Calculations on the band of the symmetric N-H stretch of weakly hydrogen-bonded NH2 bonded to Hf and Si (2 modes per cell) at the reacting site after the step N-H* + N-HfCl3* → (N)2HfCl2* + HCl (earlier: HfCl4 binds at N-H and loses Cl as HCl) on β-Si$_3$N$_4$(0001) surface terminated with 6.0 NH$_2$ and 6.0 NH per nm² (1.5 nm² per periodic cell) with PBEsol (remark: not checked against measurements; another conformer than in r2SCAN+rVV10; the product may have lower forms; rough, from few k-points) yield a per-cell infrared absorption intensity summed over x and y in the surface plane of 1100 km/mol.

With rev-vdW-DF2, we obtain for SiH2I2 adsorbed on Si-terminated Mo3Si(110) precovered with 8.9 Si per nm² (1.35 nm² cell) a q$_{Bader}$(ads) of -0.02 e, a work function shift upon adsorption of -0.14 eV and a highest-frequency harmonic mode of the adsorbate of 2186 cm-1.

Calculations on vacancy-mediated Ta diffusion on the Au sublattice in gold (path: the lowest for long-range travel) with RPBE (remark: the same calculation in PBEsol missed its lab check) yield a volume of migration, defined as +∂E$_m$/∂p of 4.8 Å3, a lowest slope of migration energy vs. tensile biaxial strain in the (111) plane among hop orientations of -40 meV/%, a strain derivative of the migration barrier for biaxial strain in the (111) plane (tensile positive), maximum over orientations of -2 meV/%, a min. dE_m/dε over orientations (uniaxial stress ∥ [100], tensile ε > 0) of -71 meV/% and a max. dE_m/dε over orientations (uniaxial stress ∥ [100], tensile ε > 0) of 31 meV/%.

With r2SCAN on HSE06 geometries, we obtain for an Au$_{\mathrm{i}}$ center in gallium nitride (charge +2, spin 1/2, about Cs symmetry, nucleus: N with 4 Ga at 1.92 to 1.95 Å, 2.91 Å from the atom with the most spin, mean of 2 alike) (remark: the sign means little, as η is near 1) an e²Qq/h (¹⁴N) of 0.44 MHz.

Calculations on the reaction CH3C(CH2)NCCH3* → CH3CNC(CH2)CH2* + H* on Al/Cu-terminated θ-CuAl2(101) with r2SCAN+rVV10//rev-vdW-DF2 (remark: the same calculation in rev-vdW-DF2 missed its lab check) yield an intrinsic activation energy of the surface step, from the adsorbed reactant of 1.04 eV.

With HSE06 + transition-state theory with r2SCAN prefactors, we obtain for interstitial H in amorphous In-Sn-Zn-O with an In:Sn:Zn atomic ratio of 4:1:1 (model 6 (150 atoms/cell)) (remark: a learned potential made the glass; the activation energy is too high, to judge by measurements on In-Ga-Zn oxides) a base-10 logarithm of the defect diffusivity in cm²/s at 100 °C in the +1 charge state of -20.0, a base-10 logarithm of the defect diffusivity in cm²/s at 200 °C in the +1 charge state of -16.0, a base-10 logarithm of the defect diffusivity in cm²/s at 300 °C in the +1 charge state of -13.4 and a base-10 logarithm of the defect diffusivity in cm²/s at 400 °C in the +1 charge state of -11.6.

Calculations on the reaction SiH2CH3* → SiH(CH3)* + H* (decomposition of an adsorbed fragment; the group's H moves to a surface Ge atom that is bonded to its site, and its Si atom bonds to a surface Ge atom that is bonded to its site) at neighbouring atoms of two dimers in one row (Ge-SiH2CH3 and Ge-H) on otherwise clean Ge(001)-2×1 (2.56 nm² cell) with rev-vdW-DF2//r2SCAN+rVV10 (remark: not checked against measurements; the reference surface relaxed to a lower form) yield a ΔE$_{rxn}$, product at the best site found of 0.33 eV.

Calculations on a Nb$_{\mathrm{Hf}}$-Sn$_{\mathrm{Hf}}$ pair in monoclinic hafnium oxide (P2$_1$/c) (most stable configuration of each charge state) with HSE06 (remark: not checked against measurements) yield a minimum eigenvalue of the elastic dipole tensor P(q = +1), electron chemical potential at the VBM (positive for a defect that expands the host) of -8.8 eV, a middle principal elastic dipole moment at charge +1, Fermi level at VBM (sign convention: positive expands the crystal) of -5.3 eV and a largest principal value of the elastic dipole tensor in charge state +1 with the Fermi level at the VBM (positive for lattice expansion) of 1.4 eV.